Calculations on C16H22Br6F2P2Sn [P-1] with SevenNet-l3i5+D3(BJ) (machine-learned potential) yield a formation energy of -0.32 eV atom⁻¹.